We ran r2SCAN+rVV10 on monoclinic CrTi3Se6S2 [Cm, no. 8] and found that its compression modulus is 39 GPa.
We ran DFT (r2SCAN) on alpha-aluminium trifluoride and found that its ρ_calc is 3.25 g/cm3 and its cohesive energy is 5.43 eV per atom. Measurements on it find a density of 3.1 g/cm³ (trigonal) and a cohesive energy of 5.35 eV per atom (heats of formation).
When hexagonal HfNbMn3Ge [P63mc, no. 186] is calculated with DFT (r2SCAN), the highest magnetic moment on any atom is 3.02 μ_B, the volume magnetization μ0M is 0.00 T, the absolute value of the spin polarization at EF is 0.00 % and the lowest energy among non-FM spin configurations, referenced to FM is -70 meV per magnetic atom.
When NiIn2O5 [P-1] is calculated with r2SCAN+U, the volume is 12 Å3/atom.
When Co2IrSn [P3m1] is calculated with DFT (r2SCAN), the ρ_calc is 11.70 g/cm3, the energy relative to competing phases is 48 meV atom⁻¹, the cohesive energy is 5.04 eV per atom and the DOS at EF is 0.64 per eV per atom.
We ran r2SCAN+rVV10 on hexagonal zirconium(IV) telluride [P63/mmc, no. 194] and found that its total magnetic moment per atom is 0.0 μB/atom.
We ran DFT (r2SCAN) on monoclinic Y3MoN5 [C2/m, no. 12] and found that its volume is 15 Å3/atom.
We ran DFT (r2SCAN) on Ru3O4 [Pmn21] and found that its highest magnetic moment on any atom is 1.03 μ_B, its volume magnetization μ0M is 0.00 T and its absolute value of the spin polarization at EF is 0.00 %.
We ran r2SCAN+rVV10 on monoclinic Zn3O2Se [P21, no. 4] and found that its formation energy from the elements is -1.3 eV per atom.
We ran r2SCAN+U on orthorhombic ordered CuGe0.5Si0.5O3 [Pmmn, no. 59] and found that its total magnetic moment per atom is 0.0 μB/atom.
We ran DFT (r2SCAN) on monoclinic ZrNiCu2 [Cm, no. 8] and found that its ρ_calc is 8.34 g/cm3, its energy relative to competing phases is 39 meV atom⁻¹, its cohesive energy is 4.77 eV per atom and its DOS at EF is 0.61 per eV per atom.
We ran DFT (r2SCAN) on tetragonal AgCuTh2N2Te2 [P-4m2, no. 115] and found that its total magnetic moment per atom is 0.0 μB/atom.
We ran AMSET (on r2SCAN's bands) on monoclinic ordered In0.25Ga0.75N [Cm, no. 8] (light: 520, lifetime: 1, gap: HSE06, bands: semilocal, shift: -0.2) (remark: with an input set by hand) and found that its electron mobility in the cell is 1913.4 cm2/V·s and its hole mobility in the cell is 84.2 cm2/V·s.
We ran DFT (r2SCAN) on the (11-20) surface of Fe7CoRh6 [R-3] and found that its surface energy σ is 2.3 J/m².
We ran r2SCANh on tetragonal LiMnAs [P4/nmm, no. 129] and found that its computed electronic band gap is 1.5 eV.
We ran DFT (r2SCAN) on the (100) face of tetragonal strontium oxyorthosilicate [P4/ncc, no. 130] and found that its surface energy σ is 1.0 J/m².
When orthorhombic HfCo3 [Cmcm, no. 63] is calculated with DFT (r2SCAN), the formation energy from the elements is -0.1 eV per atom.
We ran DFT (r2SCAN) on tetragonal Sc2TiSi [I4/mmm, no. 139] and found that its volume is 19 Å3/atom.
We ran DFT (r2SCAN) on cubic dicobalt nitride [Pn-3m, no. 224] and found that its formation energy from the elements is 0.3 eV per atom.
When the (111) face of tetragonal MnCo3 [P4/mmm, no. 123] is calculated with DFT (r2SCAN), the electron work function is 4.8 eV.
We ran DFT (r2SCAN) on monoclinic Ca3MoO5 [Cc, no. 9] (remark: the magnetic order is undecided) and found that its total magnetic moment per atom is 0.2 μB/atom.
When monoclinic BiPtAlSe4 [Cm, no. 8] is calculated with r2SCAN+rVV10, the volume is 25 Å3/atom.
When tetragonal Co3Ni [I4/mmm, no. 139] is calculated with DFT (r2SCAN), the total magnetic moment per atom is 1.6 μB/atom.
We ran DFT (r2SCAN) on monoclinic SrTaVO6 [P21/c, no. 14] and found that its total magnetic moment per atom is 0.0 μB/atom.